First-principles data

Compound	System	Theory	Remark	Bader charge of the reacting Si atom at the transition state [e]	Bader charge of the reacting O atom at the transition state [e]	Bader charge of the reacting C atom at the transition state [e]	Bader charge of the reacting F atom at the transition state [e]
amorphous SiO2 with 4.1 F per nm²	etch step (*O)2SiF2 + CHF3(g) → (*O)SiF3 + *OCHF2 (CHF3 breaking the Si-O back bond; once the site has reacted with 1 HF), at the Si that starts bonded to F at 1.56, F at 1.57, O at 1.60 and O at 1.60 Å, whose 1.60 Å bond breaks, 1.45 nm² cell	r2SCAN+rVV10	one patch of a glass that a learned potential made; one site of one small amorphous model; the surface is metastable, as it has a lower form; charges from the smooth valence density	3.29	-1.54	1.66	-0.83